Computed values

At the ωB97M-V//ωB97X-D3(BJ) level, the gas-phase ligand exchange Rh(EtCp)(cod) + AlH3 → RhH(cod) + AlH2(EtCp) (cod: 1,5-cyclooctadiene) (remark: not checked against measurements) shows an enthalpy change from reactants to products at 298 K of 124.2 kJ mol⁻¹, a Gibbs free energy of reaction at 100 °C and 1 bar of 103.4 kJ mol⁻¹, a Gibbs free energy of reaction at 200 °C and 1 bar of 97.3 kJ mol⁻¹, a Gibbs free energy of reaction at 300 °C and 1 bar of 91.2 kJ mol⁻¹ and a Gibbs free energy of reaction at 400 °C and 1 bar of 84.9 kJ mol⁻¹.

According to optB88-vdW//rev-vdW-DF2, CH₃CH(CH₃)NCCH₃* → CH₃CH(CH₃)NCCH₂* + H* on Al/Cu-terminated η2-CuAl(001) (axes b < c < a) (remark: not checked against measurements) has a ΔE_rxn (species adsorbed separately) of 0.08 eV.

According to RPBE on r²SCAN geometries, substitutional lithium on an tantalum site in a-Ta₄₀W₃₅Si₂₅ (mean across local environments, one per site) (remark: not checked against measurements; a learned potential made the glass; only 2 sites gave a value) has a substitutional formation energy referenced to bulk Li and bulk Ta of 0.87 eV.

According to HSE06, a Hf substitutional on Ga in zinc blende GaP (charge -1, spin 1, about C3v symmetry, nucleus: Ga with 4 P at 2.34 to 2.37 Å, 3.88 Å from the atom with the most spin, mean of 3 alike) (remark: the isotropic part lacks core polarization) has an A_iso(⁶⁹Ga) of 112 MHz and a dipolar hyperfine coupling T(⁶⁹Ga) (A∥ = A_iso + 2T) of 1.78 MHz.

According to r²SCAN, a W–La defect pair (W_Hf–La_Hf) in monoclinic HfO₂ (charge +1, atom: O with 1 W at 1.86 Å, 1 Hf at 2.23 Å and 1 La at 2.48 Å, 1.9 Å from the defect) has a net Bader charge on O in the ground state of -1.13 e and a Δq_Bader(O) relative to the pristine bulk of 0.16 e.

At the r²SCAN+rVV10 level, a neutral Ge atom on In's site in InP(110) clean surface (slab model with a 1.47 nm² lateral cell) shows a Bader charge of the Ge atom in the top atomic layer of 0.54 e, a second-layer Ge Bader charge of 0.74 e, a Bader atomic charge of Ge in layer 3 of 0.73 e, a Bader atomic charge of Ge in the fourth atomic layer from the surface of 0.66 e and a net Bader charge on the Ge atom in the sixth atomic layer of 0.66 e.

According to r²SCAN+rVV10, the band of the Si-H stretch of SiH bonded to three Si (2 modes per cell) beside the reacting site before the step AsH3(g) → AsH2* + H* (at two bonded surface atoms (bare Si and bare Si)) on Si(110) covered with hydrogen except at the reacting site (computational cell 1.3 nm² in area) has an average length of the bonds undergoing the stretching vibration of 1.496 angstrom and a longitudinal interatomic force constant (Cartesian IFC) of the bond of 15.7 eV/Å².

At the r²SCAN+rVV10 level, the reaction Si-O + CH3OH → Si-OCH3 + H-O of one molecule with one Si-O bond in amorphous Si2N2O (at one 1.63 Å bond picked for a low transition state, with the attacked Si bonded to 3 O and 1 N, and the leaving O to 2 Si at an angle of 122° to the bond) (remark: a learned potential made the glass) shows a theoretical band gap E_g at Γ of the pristine host (no molecule present) of 4.11 eV and a theoretical zone-centre energy gap of the cell before the neighbouring molecule reacts of 4.18 eV.

At the ωB97M-V//ωB97X-D3(BJ) level, the gas-phase protolysis V(N(CH3)2)4 + HCOOH → V(N(CH3)2)3(HCOO) + HN(CH3)2 (remark: this method missed its lab check on transition metals' reaction enthalpies) shows an enthalpy change from reactants to products at 298 K of -66.3 kJ mol⁻¹, a Gibbs free energy of reaction at 100 °C and 1 bar of -68.1 kJ mol⁻¹, a Gibbs free energy of reaction at 200 °C and 1 bar of -69.2 kJ mol⁻¹, a Gibbs free energy of reaction at 300 °C and 1 bar of -70.3 kJ mol⁻¹ and a Gibbs free energy of reaction at 400 °C and 1 bar of -71.5 kJ mol⁻¹.

According to r²SCAN, an O atom (bonded to 3 In; 3.22 Å from the defect) at an O vacancy holding two H (charge +2; as one H on metal and a hydroxyl; the missing O was bonded to 3 In and 1 Zn; nearest metals Zn at 1.8 Å, In at 2.2 Å, In at 2.3 Å, In at 2.8 Å and In at 3.0 Å) in amorphous indium zinc oxide with an atomic In:Zn ratio of 1:1 (remark: such values missed their lab check; a learned potential made the glass) has a ¹⁷O C_Q of 4.32 MHz and a quadrupole asymmetry parameter η of 0.37.

At the PBEsol level, wurtzite ZnO doped with 50% Ca on the cation sites (zero pressure, one Zn₂₄Ca₂₄O₄₈ SQS, single-domain state) (remark: not checked against measurements) shows a piezoelectric constant e33 of 2.53 C m⁻², a piezoelectric constant e31 of -0.54 C m⁻², a piezoelectric constant e15 of -0.22 C m⁻² and a piezoelectric modulus e31,f of a laterally clamped film of -2.93 C m⁻².

According to TASK, O on N's site with added H near the interface of Si3N4 on the polar faces of Al0.25Ga0.75N (cation-polar (0001) Al₀.₂₅Ga₀.₇₅N/Si₃N₄ interface #1, site 4.1 Å into Al₀.₂₅Ga₀.₇₅N) (remark: one site in one model; a metastable level in HSE06; the passivant doesn't stay bonded at the defect; its depth differs with its charge; the same calculation in HSE06 missed its lab check) has a +2/+1 trap level above the Al₀.₂₅Ga₀.₇₅N valence band edge of 2.75 eV.